Within DFT (LDA), Ge5Si3 [R3m] (+0.75% uniaxial strain along [0001]) is found to have a computed minimum direct band gap of 0.689 eV.

Within LAK, HgSr2H6 [I4/mmm] (on the lattice of Ba2HgH6) is found to have a computed minimum direct band gap of 2.022 eV.

Within PBE0@PBE, tricalcium tungstate [R-3] (at 8 GPa) is found to have a computed minimum direct band gap of 6.045 eV.

Within HSE06@PBE, CdSnO2 [P4mm] is found to have a computed minimum direct band gap of 1.407 eV.

Within HSE06@PBE, CdZn3S2Te2 [Cmm2] (-2% biaxial strain in the (010) plane) is found to have a computed minimum direct band gap of 1.407 eV.

ordered ZnSe0.75Te0.25 [Cm] (+3% uniaxial strain along [010]) was studied in DFT-r2SCAN, where its computed minimum direct band gap equals 1.344 eV.

GeTiO4 [P21] was studied in DFT-PBE, where its computed minimum direct band gap equals 4.011 eV.

Within rSCAN, SnSi3O8 [Fmm2] (on the lattice of GeSi3O8) is found to have a computed minimum direct band gap of 4.086 eV.

Within SCAN, GaScN2 [P3m1] is found to have a computed minimum direct band gap of 2.645 eV.

Ag2Au2SSe [Amm2] was studied in DFT-PBEsol (remark: doubtful: the gap is so narrow that the bands may be crossed or inverted), where its computed minimum direct band gap equals 0.059 eV.

brookite TiO2 [Pbca] (-1.5% uniaxial strain along [010]) was studied in mBJ, where its computed minimum direct band gap equals 3.252 eV. Experiment gives unstrained TiO2 (brookite, Pbca) a band gap of 3.2 eV (direct).

Within PBE+D3(BJ), Li5PO [F-43m] is found to have a computed minimum direct band gap of 0.631 eV.